{"formula": "Be₃AgCu₅Co", "sg": "P4mm, no. 99", "xc": "DFT-r2SCAN", "net magnetic moment μ [μB per atom]": 0.00}